First-principles data

We ran LC-ωPBE-D3(BJ)/SMD//B3LYP-D4 on HF-induced Si–Si bond scission in the silicon model cluster SiH(SiH3)2–SiH3 in the aqueous phase (2 further explicit waters, etchant at 1 mol/L, direct path with no adduct) (remark: this method missed its lab check) and found that its maximum Gibbs energy rise from the reactants or any minimum to a later transition state at 25 °C is 148.5 kJ mol⁻¹ and its log10 of the Eyring rate constant per bond (s⁻¹) at 25 °C and 1 M etchant is -13.2.